Calculated properties

intermediate in the aqueous cleavage of the Si-O bond of SiF-O at a bridgehead of the cage Si(OSiH2O)3SiH (a cluster model of SiO2) by HF2⁻, 3 further explicit waters, etchant at 1 mol/L, associative path; at this point: adduct / B3LYP-D4/C-PCM / Si-O distance (bond to the leaving group) 1.762 Å
bare, unpassivated (10-10) GaN, Cl atom (bonded to Si, and to Ga of the surface) of intact adsorbed SiMe3Cl, 1.01 nm⁻² coverage / r2SCAN+rVV10 (remark: at best metastable, as a reacted form is lower) / bond length Cl-Si 2.16 Å / bond length Cl-Ga (to the surface) 2.52 Å / height above the adsorbate-free surface's top heavy atom 2.2 Å
near-interfacial H_i defect in an a-Y2O3/a-SiO2 stack, 5.6 Å into the amorphous Y2O3 from interface 2, bonded to 1 O + 1 Y at charge +1, bonded to 4 Y at charge -2, Fermi level at the VBM of amorphous Y2O3, against H2 molecules / HISS (remark: one site in one model; the H stays a proton, with its electrons on the stack's own atoms; not checked against measurements) / formation energy (charge 0) 1.10 eV
reaction Ir(acac)(CO)* → Ir(CO)* + acac* on Si-terminated IrSi(011) (axes b < a < c), acac: acetylacetonate / harmonic transition-state theory on rev-vdW-DF2 (remark: this method missed its lab check on barriers; DFT didn't follow the whole path) / log10 of the forward rate constant in s⁻¹ (200 °C) 10.2 / log10 of the forward rate constant in s⁻¹ (300 °C) 10.9 / log10 of the forward rate constant in s⁻¹ (400 °C) 11.4 / log10 of the backward rate constant in s⁻¹ (300 °C, per site at unit coverages) 12.7
perovskite SrZrO3 with 1 Zn substituting for Zr and 1 O vacancy per 8 formula units, most stable configuration found, fully relaxed, P1 symmetry, pseudocubic a ≤ b ≤ c / PBEsol on r2SCAN+rVV10 geometries (remark: this method missed its lab check) / optical permittivity along a 4.54 / optical permittivity along b 4.59 / optical permittivity along c 4.61
B1 MgO, Cr(i) / DD-RSH-CAM (remark: a lower state may be missing; less sure for a partly filled d or f shell; a charge may not be stable; the carriers may be the host's own; the host's gap may be too wide; the guest may have taken a host atom's site; this method missed its lab check) / transition level above valence band (+4/+3) 0.07 eV / transition level below conduction band (+4/+3) 8.46 eV
bare α-Al2O3(0001) slab, ordered monolayer of the carboxylic acid C12H25NO2 (R-COOH → RCOO* + H*, R = 11-aminoundecyl, H* on a surface anion), packing density 5.11 molecules/nm², 1 per supercell / BEEF-vdW on rev-vdW-DF2 geometries (remark: this kind of calculation missed its lab check; such changes were mostly too negative) / change in work function on coating (the step in the vacuum level, with no band bending) -0.41 eV
amorphous InGaZnO4 of low density (5.24 g/cm³), O atom (neighbours Ga at 1.86 Å (which has 3 O), Zn at 1.99 Å (4 O), In at 2.09 Å (5 O); 2.78 Å from the defect) at an O vacancy (charge 0; the missing O was bonded to 2 Ga and 1 Zn; nearest metals Ga at 1.3 Å, Ga at 1.5 Å, Zn at 3.1 Å, Ga at 3.9 Å and In at 3.9 Å) / r2SCAN with half a core hole (remark: such values missed their lab check; a learned potential made the glass) / shift of the onset of the O K-edge absorption (relative to the same atom without the defect) -0.45 eV / shift of the centroid of the O K-edge absorption (relative to the same atom without the defect) -0.23 eV
β-Ga2O3, V(O)-Ca(Ga) complex, charge 0, spin 1/2, on the O site with 3 Ga at a mean 1.91 Å and the Ga site with 6 O at a mean 2.00 Å, about C1 symmetry, nucleus: Ca with 5 O at 2.14 to 2.31 Å, part of the defect, 3.21 Å from the atom with the most spin / PBEsol on HSE06 geometries (remark: this charge is never the stable one; the isotropic part lacks core polarization) / isotropic ⁴³Ca hyperfine coupling a -26.0 MHz / axial ⁴³Ca hyperfine coupling b (A∥ = a + 2b) -2.51 MHz
reaction IrO(EtCp)* → IrO* + (EtCp)* on Ir(111) / harmonic transition-state theory on r2SCAN+rVV10//rev-vdW-DF2 (remark: the same calculation in rev-vdW-DF2 missed its lab check on barriers; an adsorbate's ring lies on the surface, and has nearly left its metal; a much lower path may exist; DFT didn't follow the whole path) / log10 of the forward rate constant in s⁻¹ (200 °C) 1.5 / log10 of the forward rate constant in s⁻¹ (300 °C) 3.4 / log10 of the forward rate constant in s⁻¹ (400 °C) 4.7
the gas-phase protolysis RhCl3 + CH3CH2OH → Rh(CH3CH2O)Cl2 + HCl / PW6B95-D3(BJ)//ωB97X-D3(BJ) (remark: the same calculation in ωB97M-V missed its lab check on transition metals' reaction enthalpies; a ground state's spin is unsure) / reaction enthalpy at 298 K 11.5 kJ/mol
amorphous In-Ga-Zn oxide (In:Ga:Zn = 2:1:2), O atom (bonded to 3 In and 1 Ga; 3.28 Å from the defect) at an O vacancy holding one H (charge +1; as H on metal; the missing O was bonded to 3 In and 1 Zn; nearest metals In at 1.8 Å, Zn at 2.0 Å, In at 2.2 Å, Ga at 3.5 Å and Zn at 3.7 Å) / HSE06 on r2SCAN geometries (remark: such values missed their lab check; a learned potential made the glass; includes a lasting rearrangement of the glass; the sign means little, as η is near 1) / quadrupole coupling C_Q of ¹⁷O -3.91 MHz
AlN(10-10) with each topmost Al capped by one OH and each topmost N by one H, etch step *Al + *NH + HF(g) + HF(g) → *Al-F + *NH-H + HF(g) (HF splitting its H-F bond over Al and NH, with a second HF as the proton's relay), simulation box with 0.93 nm² in-plane area / RPBE//r2SCAN+rVV10 (remark: not checked against measurements; a higher saddle may lie on the way; other bonds change too; the saddle covers only a later part of the step; the surface is metastable, as it has a lower form) / activation barrier (from the adsorbed state) 0.92 eV / transition-state energy (relative to the separated reactants) 0.19 eV / overall barrier (largest rise from any state to a later one, desorption included) 1.26 eV
amorphous In-Ga-Zn oxide (In:Ga:Zn = 2:3:1), O atom (bonded to 2 In, 1 Ga and 1 Zn at 1.88 to 2.51 Å), defect-free, quenched sample 4 / LAK on r2SCAN geometries (remark: such values missed their lab check; a learned potential made the glass) / quadrupole coupling C_Q of ¹⁷O -4.54 MHz
HfF4(100), reaction Hf(N2H4)* + N2H4(g) → Hf(N2H4)2* at a top Hf atom (originally bonded to 6 F), 1.52 nm² cell / ωB97M-V//r2SCAN+rVV10 (remark: not checked against measurements) / reaction energy of the ligand's uptake -1.39 eV
4H-SiC (P6_3mc), Sc(Si)-P(C) complex, 4H polytype, charge +1, spin 1/2, on the quasi-cubic site of C and the quasi-cubic site of Si, about Cs symmetry, nucleus: Sc with 4 C at 2.07 to 2.37 Å and 1 P at 2.43 Å, part of the defect, 2.14 Å from the atom with the most spin / DD-PBE0 on HSE06 geometries / net spin on the atom (in its Voronoi cell) 0.092 electrons
NH3-mediated W–O bond scission in the WO3 model cluster WO2(OH)-OWO2OH in water, 3 additional explicit waters, etchant concentration 1 mol/L, via initial coordination of the entering group to the metal / PBE0-D3(BJ)/SMD//B3LYP-D4 (remark: this method missed its lab check; the change with temperature is unreliable; the metal has fewer neighbors than in many solids, so may react far more easily than its film; the metal may hold too few waters; ωB97M-V's barriers on metals are below measured ones; forms with a further bridge, which can be much lower, were left out) / log10 of the Eyring rate per bond in s⁻¹ (80 °C, 1 mol/L of etchant) 3.3
ZrN(110)/Pca2_1-Hf0.5Zr0.5O2(001)/ZrN(110) heterostructure under short-circuit boundary conditions, 8 cation layers, ordered alloy, rock-salt ZrN strained to match the film, abrupt interfaces, single domain, polarization referenced to cubic fluorite / LDA on r2SCAN+rVV10 geometries (remark: the same calculation in HSE06 missed its lab check; the electrode is strained by up to 6.4%; an electrode reconstructed) / electron barrier (interface that the polarization points away from) 0.89 eV / electron barrier (interface that the polarization points toward) 0.67 eV / hole barrier (interface that the polarization points away from) 3.09 eV / hole barrier (interface that the polarization points toward) 3.32 eV
layered hexagonal (held flat) ZnS with Mg on 41.7% of the cation sites, stress-free, one quasi-random Zn28Mg20S48 cell / DFT (LDA) (remark: not checked against measurements) / lattice constant a 4.050 Å / lattice constant c 5.401 Å
Si cluster model SiH(SiH3)2-H undergoing Si-H oxidation by HOCl in water, extra explicit H2O: 3, etchant: 1 mol/L, mechanism: one-step oxidation / ωB97M-V/SMD//B3LYP-D4 (remark: this method missed its lab check; only the oxidant's O transfer was searched, and its Cl transfer may be much faster) / log10 of the Eyring rate per bond in s⁻¹ (25 °C, 1 mol/L of etchant) -11.9 / log10 of the second-order Eyring rate constant per bond in L mol⁻¹ s⁻¹ (25 °C, dilute limit) -11.9
amorphous oxide with a metal composition of In:Ga:Zn = 3:2:1, In atom (bonded to 5 O; 2.64 Å from the defect) at an O vacancy (charge +2; the missing O was bonded to 4 In; nearest metals In at 2.4 Å, In at 2.4 Å, In at 2.6 Å, In at 2.7 Å and Ga at 3.3 Å) / DFT-r2SCAN (remark: not checked against measurements; a learned potential made the glass; includes a lasting rearrangement of the glass; without the cell's charged background, about 0.2 eV higher per unit of positive charge; with the core hole its sign may differ) / initial-state In 1s binding-energy shift (relative to its element's mean in the defect-free film) -0.04 eV / initial-state In 1s binding-energy shift (relative to the same atom without the defect) 0.10 eV
RuAl (Pm-3m), vacancy-mediated migration of Os, Ru-site substitutional–vacancy pair, vacancy also on the Ru site / DFT-r2SCAN / Bader charge of Os (at the transition state) -1.99 e / magnetic moment of Os (at the transition state) 0 μB / relaxation volume (at the transition state) 2.1 Å³ / shortest Os-Al distance (at the transition state) 2.40 Å
silicon (001)-2x1 passivated with chlorine except at the sites involved, reaction F* + H* → HF(g) (recombinative desorption) at the two atoms of one dimer (Ge-F and Ge-H), simulation box cross-sectional area: 2.36 nm2 / HSE06-D3(BJ)//r2SCAN+rVV10 (remark: its k-points omit Γ, so the gap may be too wide) / lowest unoccupied level of the slab (after the step, with any gaseous product gone, relative to vacuum) -4.87 eV
amorphous oxide with a metal composition of In:Ga:Zn = 1:2:1, O atom (neighbours Ga at 1.81 Å (which has 4 O), Zn at 1.95 Å (4 O), In at 2.19 Å (6 O)), defect-free, melt-quenched sample 7, broadened by 1 eV, energy scale aligned to the experimental peak of ZnO / r2SCAN with half a core hole (remark: not checked against measurements; a learned potential made the glass) / peak cross-section of the O K-edge absorption (1st of 2 peaks) 1.53 Mb / peak cross-section of the O K-edge absorption (2nd of 2 peaks) 0.45 Mb
Se-substituted InSb (F-43m, 1.56% Se occupancy on the Sb site, 2.3×10²⁰ cm⁻³), neutral dopants in a periodic supercell, lattice constants fixed at the undoped r2SCAN+rVV10 values, without SOC / TASK on r2SCAN geometries (remark: the same calculation in HSE06 missed its lab check) / rise of the absorption edge (undoped host with as many electrons in rigid bands) 0.963 eV / optical effective mass (undoped host with as many electrons in rigid bands) 0.175 m_e / unscreened plasma energy (undoped host with as many electrons in rigid bands) 1.33 eV
conversion of adsorbed HCOOH to adsorbed CHOH plus adsorbed oxygen on Ru(10-15) covered beforehand by 0.6 p-cymene per nm², 1.69 nm² cell, cymene: p-cymene / harmonic transition-state theory on r2SCAN+rVV10//rev-vdW-DF2 (remark: the same calculation in rev-vdW-DF2 missed its lab check on clean surfaces' barriers; the barrier may be far too high, as the path may not begin at the reactant's lowest pose; the search may have missed a lower arrangement of the layer) / log10 of the backward rate constant in s⁻¹ (300 °C, per site at unit coverages) -0.8
amorphous indium zinc oxide with an atomic In:Zn ratio of 1:1, O atom (neighbours Zn at 1.99 Å (which has 4 O), Zn at 2.01 Å (3 O), In at 2.10 Å (4 O), Zn at 2.32 Å (4 O); 2.94 Å from the defect) at interstitial H (charge -1; as H on metal; nearest metals Zn at 1.6 Å, In at 2.0 Å, In at 2.7 Å, Zn at 2.7 Å and Zn at 2.8 Å) / HSE06 on r2SCAN geometries (remark: such values missed their lab check; a learned potential made the glass; usually not the lowest form at this charge; includes a lasting rearrangement of the glass) / quadrupole coupling C_Q of ¹⁷O 4.01 MHz / field-gradient asymmetry η 0.40
Ga7AlAs8 (F-43m), Mg(Ga), ordered alloy, Wyckoff 24g, coordinated by 4 As at an average 2.46 Å, chemical potentials set to the elemental phases (all Δμ = 0) / rev-vdW-DF2 with HSE06 band edges (remark: not checked against measurements) / formation energy with Fermi level in mid gap -0.01 eV / most stable charge with Fermi level in mid gap -1 e
gas-phase abstraction Pt(CH3)3Cp + F → Pt(CH2)(CH3)2Cp + HF / PW6B95-D3(BJ)//ωB97X-D3(BJ) (remark: the same calculation in ωB97M-V missed its lab check on transition metals' reaction enthalpies) / reaction enthalpy at 298 K -144.5 kJ/mol
SiH3Cl(ad) → SiH2Cl(ad) + H(ad) on Ni/Si-terminated NiSi(111) precovered with 6.9 × 10¹⁴ Cl atoms/cm², slab area 1.16 × 10⁻¹⁴ cm² per cell / rev-vdW-DF2 (remark: not checked against measurements; the layer rearranges into a higher form than its reference, and a lower one may exist) / reaction energy (each species adsorbed separately) -0.05 eV
amorphous indium zinc oxide with an atomic In:Zn ratio of 1:5, Zn atom (bonded to 4 O; 2.85 Å from the defect) at interstitial H (charge +1; as a hydroxyl; nearest metals Zn at 2.3 Å, Zn at 2.4 Å, Zn at 2.8 Å, Zn at 2.8 Å and Zn at 2.8 Å) / DFT-r2SCAN (remark: such values missed their lab check; a learned potential made the glass) / quadrupole coupling C_Q of ⁶⁷Zn -16.1 MHz / field-gradient asymmetry η 0.69
amorphous indium gallium zinc oxide (In:Ga:Zn = 4:1:1 in atomic ratio) with interstitial oxygen, at a site where it rests at charge 0 as a peroxide ion, with O bonded to Zn at 2.08 Å, In at 2.16 Å, and O bonded to In at 2.18 Å, In at 2.31 Å, Zn at 2.36 Å, Fermi level at the conduction band minimum, against ½O2 / DD-PBE0 (remark: a learned potential made the glass; not checked against measurements, and a related check on crystals missed; one site in one model) / formation energy (charge -2) -1.15 eV